Calculated properties

gaseous RuF6, name: ruthenium hexafluoride / PBE0-D3(BJ)//ωB97X-D3(BJ) (remark: the singlet is spin-contaminated, so the true gap is probably about twice this) / singlet energy relative to the triplet (without ZPE): 0.30 eV
gaseous RuO2Br⁺, triplet, cation of: bromodioxoruthenium / B2GP-PLYP-D3(BJ)//ωB97X-D3(BJ) (remark: the singlet is spin-contaminated, so the true gap may differ much; a ground state's spin is unsure) / singlet energy relative to the triplet (without ZPE): 1.14 eV
gaseous SnH⁻, triplet, anion of: tin monohydride / B2GP-PLYP-D3(BJ)//ωB97X-D3(BJ) (remark: the singlet is spin-contaminated, so the true gap is probably about twice this) / singlet energy relative to the triplet (without ZPE): 0.22 eV
gaseous TaCl2⁻, triplet, anion of: tantalum dichloride / r²SCAN-D4//ωB97X-D3(BJ) (remark: the singlet is spin-contaminated, so the true gap is probably about twice this; a ground state's spin is unsure) / singlet energy relative to the triplet (without ZPE): -0.10 eV
gaseous IrCl3Br⁻, triplet, anion of: bromotrichloroiridium / ωB97M-V//ωB97X-D3(BJ) (remark: the singlet is spin-contaminated, so the true gap is probably about twice this) / singlet energy relative to the triplet (without ZPE): 0.30 eV
gaseous Ru(acac)3⁺, triplet, cation of: tris(acetylacetonato)ruthenium / r²SCAN-D4//ωB97X-D3(BJ) (remark: the singlet is spin-contaminated, so the true gap is probably about twice this) / singlet energy relative to the triplet (without ZPE): 0.27 eV
gaseous Ti(NEt2)⁻, triplet, anion of: (diethylamido)titanium / B2GP-PLYP-D3(BJ)//ωB97X-D3(BJ) (remark: the singlet is spin-contaminated, so the true gap is probably about twice this) / singlet energy relative to the triplet (without ZPE): 0.60 eV
gaseous IrClBr2, name: dibromochloroiridium / PBE0-D3(BJ)//ωB97X-D3(BJ) / singlet energy relative to the triplet (without ZPE): 0.28 eV / change in electronic energy from triplet to quintet: 0.34 eV
gaseous TaCl(NMe2)⁻, triplet, anion of: chloro(dimethylamido)tantalum / PBE0-D3(BJ)//ωB97X-D3(BJ) (remark: the singlet is spin-contaminated, so the true gap is probably about twice this; a ground state's spin is unsure) / singlet energy relative to the triplet (without ZPE): 0.22 eV
gaseous PdOF⁺, triplet, cation of: fluorooxopalladium / ωB97M-V//ωB97X-D3(BJ) (remark: the singlet is spin-contaminated, so the true gap is probably about twice this) / singlet energy relative to the triplet (without ZPE): 0.55 eV
gaseous Mo(C4H6), name: (butadiene)molybdenum / B2GP-PLYP-D3(BJ)//ωB97X-D3(BJ) (remark: the singlet is spin-contaminated, so the true gap is probably about twice this; a ground state's spin is unsure) / singlet energy relative to the triplet (without ZPE): 0.30 eV
gaseous Mo(NtBu)Br⁻, triplet, anion of: bromo(tert-butylimido)molybdenum / ωB97M-V//ωB97X-D3(BJ) (remark: the singlet is spin-contaminated, so the true gap is probably about twice this) / singlet energy relative to the triplet (without ZPE): 0.43 eV
gaseous MoCl4(OtBu)⁻, triplet, anion of: (tert-butoxo)tetrachloromolybdenum / r²SCAN-D4//ωB97X-D3(BJ) (remark: the singlet is spin-contaminated, so the true gap is probably about twice this) / singlet energy relative to the triplet (without ZPE): 0.38 eV
gaseous Ru(CO), name: carbonylruthenium / r²SCAN-D4//ωB97X-D3(BJ) (remark: the singlet is spin-contaminated, so the true gap is probably about twice this) / singlet energy relative to the triplet (without ZPE): 0.36 eV
gaseous RuH⁻, triplet, anion of: ruthenium monohydride / PBE0-D3(BJ)//ωB97X-D3(BJ) (remark: the singlet is spin-contaminated, so the true gap is probably about twice this) / singlet energy relative to the triplet (without ZPE): 0.51 eV
gaseous Ni(NMe2)⁻, triplet, anion of: (dimethylamido)nickel / PBE0-D3(BJ)//ωB97X-D3(BJ) (remark: the singlet is spin-contaminated, so the true gap is probably about twice this; a ground state's spin is unsure) / singlet energy relative to the triplet (without ZPE): 0.24 eV
gaseous Ru(PMe3), name: (trimethylphosphine)ruthenium / ωB97M-V//ωB97X-D3(BJ) (remark: the singlet is spin-contaminated, so the true gap is probably about twice this) / singlet energy relative to the triplet (without ZPE): 0.32 eV
gaseous ZrClBr2⁻, triplet, anion of: dibromochlorozirconium / B2GP-PLYP-D3(BJ)//ωB97X-D3(BJ) (remark: the singlet is spin-contaminated, so the true gap may differ much; a ground state's spin is unsure) / singlet energy relative to the triplet (without ZPE): 0.02 eV
gaseous Rh(OMe)2⁻, triplet, rearranged, anion of: dimethoxorhodium / PBE0-D3(BJ)//ωB97X-D3(BJ) / singlet energy relative to the triplet (without ZPE): 0.38 eV
gaseous MoCl4(NH2)⁻, triplet, anion of: amidotetrachloromolybdenum / PBE0-D3(BJ)//ωB97X-D3(BJ) (remark: the singlet is spin-contaminated, so the true gap is probably about twice this) / singlet energy relative to the triplet (without ZPE): 0.36 eV
gaseous Ni(NH2)⁺, triplet, cation of: amidonickel / PBE0-D3(BJ)//ωB97X-D3(BJ) (remark: the singlet is spin-contaminated, so the true gap is probably about twice this) / singlet energy relative to the triplet (without ZPE): 0.26 eV
gaseous Ir(C5Me5)(CO), name: carbonyl(pentamethylcyclopentadienyl)iridium / r²SCAN-D4//ωB97X-D3(BJ) (remark: the singlet is spin-contaminated, so the true gap may differ much; a ground state's spin is unsure) / singlet energy relative to the triplet (without ZPE): 0.11 eV
gaseous Ni(NMe2)2, name: bis(dimethylamido)nickel / r²SCAN-D4//ωB97X-D3(BJ) (remark: the singlet is spin-contaminated, so the true gap may differ much; a ground state's spin is unsure) / singlet energy relative to the triplet (without ZPE): -0.10 eV
gaseous PtOF2, name: difluorooxoplatinum / B2GP-PLYP-D3(BJ)//ωB97X-D3(BJ) (remark: the singlet is spin-contaminated, so the true gap is probably about twice this) / singlet energy relative to the triplet (without ZPE): 0.24 eV